Calculated properties

Q: What does r2SCAN+rVV10 give for HfO2 (Pbcn, SG 60) with cerium at 3.12% of cation sites (stress-free, one quasi-random Hf31CeO64 cell)?
A: The ECN of Ce is 5.8, the average bond length of Ce is 2.224 Å, the ECN of Hf is 5.8, the average bond length of Hf is 2.082 Å, the ECN of O is 2.9 and the average bond length of O is 2.085 Å.

Task: estimate the LDA result for ZrO2:Si (Pca2₁, Si on 6.25% of cation sites) (clamped to the polar phase's (001) plane at +3% biaxial strain, in its own lowest orientation, one quasi-random Zr30Si2O64 cell) (remark: not checked against measurements; the best-oriented polar phase is strongly distorted).
Answer: energy difference with respect to the film in the monoclinic phase 70.5 meV per formula unit

Task: estimate the r2SCAN result for a Ga atom (bonded to 4 O; 2.63 Å from the defect) at interstitial H (charge -1; as a hydroxyl; nearest metals Ga at 2.6 Å, Ga at 2.6 Å, In at 2.8 Å, Ga at 3.1 Å and Ga at 3.1 Å) in amorphous In-Ga-O with In:Ga = 1:5 (remark: such values missed their lab check; a learned potential made the glass; metals trap two of the electrons, and in HSE06 such forms are almost never as stable as charge +1).
Answer: ⁷¹Ga NMR quadrupolar coupling parameter C_Q -14.6 MHz and electric field gradient asymmetry parameter 0.77

Q: What does scalar-relativistic MP2 give for the Rb + La system (two neutral atoms in free space) (lowest electronic state found, relative to the separate atoms) (remark: not checked against measurements)?
A: The interatomic potential energy U(r) at r = 2.6 Å is 1.201 eV, the interatomic potential energy U(r) at r = 2.8 Å is 0.450 eV, the interatomic potential energy U(r) at r = 3 Å is 0.335 eV and the interatomic potential energy U(r) at r = 3.25 Å is 0.100 eV.

Q: What does r2SCAN-D4//ωB97X-D3(BJ) give for the gas-phase dissociative electron attachment e⁻ + AlBr3(SMe2) → AlBr2(SMe2)⁻ + Br (remark: not checked against measurements)?
A: The minimum energy thermochemically required for the reaction at 0 K is 2.88 eV.

Q: What does r2SCAN+rVV10 give for the reaction [C6H13S]* + HfCl4 → Cl* + [C6H13S]HfCl3* at a full inhibitor layer of hexanethiol (bound by HexSH → C6H13S* + ½ H2; 5.7 per nm²), less one molecule per cell, on bare Ru(0001) (1.57 nm² cell) (remark: not checked against measurements; the top may be a constrained point on the way into the layer)?
A: The TS energy relative to separated reactants is 0.32 eV.

Q: What does RPBE on rescaled rev-vdW-DF2 geometries give for Sn substituting for one Si atom 4.2 Å beneath the Ru/Si-terminated (110) surface of CsCl-type RuSi (remark: the same calculation in rev-vdW-DF2 missed its lab check on pure metals)?
A: The E_f(Sn_Si) with μ_Sn from solid α-Sn and μ_Si from solid Si is 2.33 eV.

Q: What does HSE06 give for Re_Si in Si?
A: The lower end of the stable charge-state range is -1 e.

Q: What does optB88-vdW//rev-vdW-DF2 give for the reaction Ir(cyclo[CCHCHCHCH])(CO)2* → Ir(CO)2* + cyclo[CCHCHCHCH]* on Al/Ir-terminated IrAl(110) (remark: this method puts whole depositions too far uphill)?
A: The reaction energy with each species adsorbed separately is 0.42 eV.

Task: estimate the r2SCAN result for C impurity at the Σ5 (310)[001] symmetric tilt grain boundary in face-centered cubic Cu (most stable interstitial site, one solute atom per 0.81 nm²) (remark: this method missed its lab check).
Answer: solute trapping energy relative to an interstitial site in bulk Cu, negative if trapped -0.96 eV

Q: What does ωB97M-V/SMD//B3LYP-D4 give for Si–N bond rupture upon HF attack on the silicon nitride model compound Si(NH2)2(OH)-N(SiH3)2 in aqueous media (3 further explicit waters, etchant at 1 mol/L, associative path) (remark: this method missed its lab check; in ωB97M-V/SMD it lies below a neighboring minimum, so is no barrier from that side)?
A: The relative Gibbs energy of TS4 (hydrogen transfer, 25 °C, separated reactants taken as zero) is 5.6 kJ mol⁻¹.

Task: estimate the transition-state theory on ωB97M-V//r2SCAN+rVV10 result for HCOOH adsorbed on SiOCH model surface of methylated a-SiO2 (2.8 Si-CH3/nm², 1.4 OH/nm²) (1.45 nm² cell, gas at 10 Pa) (remark: not checked against measurements; one patch of a glass that a learned potential made; the slab may have a lower form).
Answer: log10 of the fractional coverage of physisorbed or chemisorbed intact molecules in equilibrium with the gas at 250 °C, not counting reactions -5.7